Relaxed structures from a DFT study of HCHO adsorbed on Si-terminated NiSi2(111) precovered with 15.6 Si per nm²

They can include metastable forms and reference structures, such as a clean host or a free molecule. Learned potentials proposed many of the starting structures, and made any amorphous part.

A slab (CH2Ni36OSi90), relaxed in rev-vdW-DF2 with the first 54 atoms held:
130
Lattice="11.5344 0 0 -5.7672 9.9891 0 0 0 30" pbc="T T F"
Si 0 2.22 6
Si 3.845 2.22 6
Si 7.69 2.22 6
Si -1.922 5.55 6
Si 1.922 5.55 6
Si 5.767 5.55 6
Si -3.845 8.879 6
Si 0 8.879 6
Si 3.845 8.879 6
Ni 1.922 1.11 6.785
Ni 5.767 1.11 6.785
Ni 9.612 1.11 6.785
Ni 0 4.44 6.785
Ni 3.845 4.44 6.785
Ni 7.69 4.44 6.785
Ni -1.922 7.769 6.785
Ni 1.922 7.769 6.785
Ni 5.767 7.769 6.785
Si 0 0 7.57
Si 3.845 0 7.57
Si 7.69 0 7.57
Si -1.922 3.33 7.57
Si 1.922 3.33 7.57
Si 5.767 3.33 7.57
Si -3.845 6.659 7.57
Si 0 6.659 7.57
Si 3.845 6.659 7.57
Si 1.922 1.11 9.139
Si 5.767 1.11 9.139
Si 9.612 1.11 9.139
Si 0 4.44 9.139
Si 3.845 4.44 9.139
Si 7.69 4.44 9.139
Si -1.922 7.769 9.139
Si 1.922 7.769 9.139
Si 5.767 7.769 9.139
Ni 0 0 9.924
Ni 3.845 0 9.924
Ni 7.69 0 9.924
Ni -1.922 3.33 9.924
Ni 1.922 3.33 9.924
Ni 5.767 3.33 9.924
Ni -3.845 6.659 9.924
Ni 0 6.659 9.924
Ni 3.845 6.659 9.924
Si 0 2.22 10.709
Si 3.845 2.22 10.709
Si 7.69 2.22 10.709
Si -1.922 5.55 10.709
Si 1.922 5.55 10.709
Si 5.767 5.55 10.709
Si -3.845 8.879 10.709
Si 0 8.879 10.709
Si 3.845 8.879 10.709
Si -1.889 3.318 12.267
Si 1.938 3.324 12.261
Si 5.792 3.324 12.28
Si -3.818 6.643 12.286
Si 0.027 6.628 12.261
Si 3.872 6.645 12.288
Si -5.741 9.974 12.286
Si -1.902 9.974 12.276
Si 1.953 9.97 12.281
Ni 3.845 2.224 13.049
Ni 0.028 2.217 13.058
Ni 7.733 2.217 13.064
Ni -1.884 5.527 13.058
Ni 1.942 5.533 13.062
Ni 5.796 5.534 13.092
Ni 0.025 8.829 13.05
Ni -3.812 8.864 13.089
Ni 3.868 8.866 13.093
Si 5.782 1.089 13.707
Si 1.935 1.102 13.861
Si 9.659 1.104 13.863
Si 0.033 4.424 13.888
Si 3.86 4.434 13.869
Si 7.735 4.437 13.871
Si -1.897 7.732 13.872
Si 1.951 7.737 13.873
Si 5.798 7.756 13.893
Si 0.05 2.208 15.413
Si 3.855 2.208 15.394
Si 7.754 2.207 15.41
Si -1.861 5.519 15.415
Si 1.963 5.524 15.418
Si 0.034 8.815 15.399
Si -3.78 8.863 15.447
Si 5.818 5.514 15.456
Si 3.881 8.86 15.456
Ni 5.79 1.067 15.949
Ni 1.951 1.091 16.238
Ni 9.682 1.097 16.227
Ni 3.878 4.43 16.236
Ni 7.767 4.425 16.238
Ni 1.971 7.722 16.243
Ni 0.058 4.412 16.269
Ni -1.879 7.713 16.255
Ni 5.822 7.746 16.253
Si 7.645 0.026 16.808
Si 5.814 3.195 16.802
Si 3.966 0.013 16.866
Si -1.87 3.301 17.001
Si 1.986 3.301 17.008
Si -3.802 6.633 17.015
Si 0.054 6.64 17.015
Si 3.9 6.64 17.001
Si -5.719 9.962 17.005
Si 1.935 1.126 18.643
Si 9.762 1.163 18.664
Si 0.056 4.451 18.677
Si 3.812 4.493 18.683
Si 7.835 4.509 18.675
Si -1.887 7.744 18.657
Si 1.966 7.696 18.686
Si 5.816 7.778 18.682
Si 5.842 3.328 19.142
Si 7.745 0.037 19.157
Si -1.914 9.977 19.467
Si 1.944 3.323 19.648
Si 0.078 0.019 19.659
Si -1.83 3.356 19.673
Si 0.027 6.645 19.657
Si -3.773 6.678 19.679
Si 3.893 6.668 19.667
Si 5.851 1.144 19.969
O -1.933 9.968 21.186
C 5.021 0.667 21.658
H 4.732 1.538 22.267
H -0.135 9.972 22.268

A slab (CH2Ni36OSi90), relaxed in rev-vdW-DF2 with the first 54 atoms held:
130
Lattice="11.5344 0 0 -5.7672 9.9891 0 0 0 30" pbc="T T F"
Si 0 2.22 6
Si 3.845 2.22 6
Si 7.69 2.22 6
Si -1.922 5.55 6
Si 1.922 5.55 6
Si 5.767 5.55 6
Si -3.845 8.879 6
Si 0 8.879 6
Si 3.845 8.879 6
Ni 1.922 1.11 6.785
Ni 5.767 1.11 6.785
Ni 9.612 1.11 6.785
Ni 0 4.44 6.785
Ni 3.845 4.44 6.785
Ni 7.69 4.44 6.785
Ni -1.922 7.769 6.785
Ni 1.922 7.769 6.785
Ni 5.767 7.769 6.785
Si 0 0 7.57
Si 3.845 0 7.57
Si 7.69 0 7.57
Si -1.922 3.33 7.57
Si 1.922 3.33 7.57
Si 5.767 3.33 7.57
Si -3.845 6.659 7.57
Si 0 6.659 7.57
Si 3.845 6.659 7.57
Si 1.922 1.11 9.139
Si 5.767 1.11 9.139
Si 9.612 1.11 9.139
Si 0 4.44 9.139
Si 3.845 4.44 9.139
Si 7.69 4.44 9.139
Si -1.922 7.769 9.139
Si 1.922 7.769 9.139
Si 5.767 7.769 9.139
Ni 0 0 9.924
Ni 3.845 0 9.924
Ni 7.69 0 9.924
Ni -1.922 3.33 9.924
Ni 1.922 3.33 9.924
Ni 5.767 3.33 9.924
Ni -3.845 6.659 9.924
Ni 0 6.659 9.924
Ni 3.845 6.659 9.924
Si 0 2.22 10.709
Si 3.845 2.22 10.709
Si 7.69 2.22 10.709
Si -1.922 5.55 10.709
Si 1.922 5.55 10.709
Si 5.767 5.55 10.709
Si -3.845 8.879 10.709
Si 0 8.879 10.709
Si 3.845 8.879 10.709
Si -1.901 3.317 12.27
Si 1.948 3.323 12.281
Si 5.805 3.326 12.261
Si -3.823 6.629 12.261
Si 0.023 6.644 12.286
Si 3.867 6.646 12.286
Si -5.748 9.97 12.281
Si -1.897 9.975 12.277
Si 1.947 9.977 12.286
Ni 0.013 2.212 13.069
Ni 3.898 2.229 13.051
Ni 7.714 2.22 13.059
Ni -1.911 5.529 13.059
Ni 1.95 5.535 13.089
Ni 5.794 5.534 13.062
Ni -3.827 8.829 13.051
Ni 0.018 8.869 13.086
Ni 3.871 8.863 13.089
Si 1.961 1.087 13.719
Si 5.81 1.105 13.866
Si 9.621 1.102 13.861
Si 0.011 4.435 13.861
Si 3.883 4.436 13.881
Si 7.709 4.428 13.887
Si -1.897 7.735 13.866
Si 5.789 7.738 13.881
Si 1.945 7.756 13.89
Si 0.033 2.201 15.416
Si 3.923 2.218 15.397
Si 7.729 2.212 15.415
Si -1.896 5.519 15.415
Si 5.809 5.526 15.418
Si -3.804 8.812 15.397
Si 0.025 8.865 15.442
Si 1.963 5.516 15.455
Si 3.894 8.861 15.455
Ni 2.006 1.061 15.964
Ni 5.837 1.102 16.247
Ni 9.637 1.096 16.223
Ni 0.024 4.425 16.223
Ni -1.881 7.713 16.247
Ni 3.904 4.431 16.255
Ni 7.725 4.419 16.264
Ni 1.96 7.748 16.253
Ni 5.804 7.722 16.255
Si 0.139 0.029 16.822
Si 3.84 0.003 16.845
Si 1.967 3.195 16.822
Si -1.88 3.305 16.988
Si 5.799 3.309 17.015
Si -3.811 6.642 17.015
Si 0.045 6.632 17.003
Si 3.878 6.64 17.016
Si 1.968 9.964 17.003
Si 5.802 1.139 18.644
Si -1.93 7.724 18.645
Si 9.494 1.16 18.658
Si -0.103 4.517 18.658
Si 3.906 4.49 18.699
Si 7.66 4.456 18.672
Si 5.754 7.69 18.699
Si 1.905 7.779 18.681
Si 11.512 0.034 19.167
Si 1.881 3.331 19.167
Si -1.852 9.948 19.455
Si 9.562 3.358 19.639
Si 7.662 0.013 19.663
Si 5.791 3.33 19.666
Si 7.7 6.638 19.666
Si -0.025 6.676 19.663
Si 3.832 6.667 19.692
Si 1.918 1.111 19.934
C 3.685 0.094 21.417
O 2.423 0.819 21.517
H 4.483 0.675 21.907
H -2.181 9.102 21.91
